First-principles data

Calculations on N substituting for O in 2H-CuGaO2 [P63/mmc] (1 in 16) with PBEsol yield an a of 2.979 Å, a c-axis lattice parameter of 11.39 Å, an average distance from the dopant site to its 4 nearest neighbors of 1.910 Å and a relative change in volume per atom of 0.401 %.
Calculations on ordered In0.5Ga0.5AlSb0.5As2.5 [Cm, monoclinic] with HSE06@PBE yield a calculated Eg of 0.71 eV.
Calculations on Tl3Cl2I [P-6m2] with PBEsol yield a calculated widest band gap in the vicinity of the Fermi level of 1.887 eV and a calculated gap between the highest occupied and lowest unoccupied levels of 1.887 eV.
With PBE+D3(BJ), we obtain for a sheet of TiSTe [P3m1] (3 layers) a cleavage energy of 0.58 J m⁻².